adsorbate-free Si(001)-(2x1), band of the scissor of GeH2 bonded to Ge (mixed with the scissor of GeH2 bonded to Ge and Si; one mode per cell) at the reacting site after the step Ge2H6(g) → Ge2H5* + H* (at neighbouring atoms of two dimers in one row (bare Si and bare Si)), 2.4 nm² surface cell by r2SCAN+rVV10 (remark: the product may have lower forms) → harmonic frequency ω 828 cm⁻¹, vibrational wavenumber in the harmonic approximation with hydrogen exchanged for deuterium 591 cm⁻¹
α-cristobalite SiO2(101) with 4.9 single silanols per nm², band of the skeletal bend at CH bonded to two C and Hf (the lower in wavenumber of 2 such; 2 modes per cell) at the reacting site before the step O-Hf(C5H5)(NMe2)2* → O-HfH(C5H5)(NMe2)* + MeN=CH2 (earlier: HfCp(NMe2)3 binds at O-H and loses NMe2 as HNMe2), 1.6 nm² cell by DFT (PBEsol) (remark: such values missed their lab check in r2SCAN+rVV10) → harmonic vibrational frequency (intensity-weighted average) 613 cm⁻¹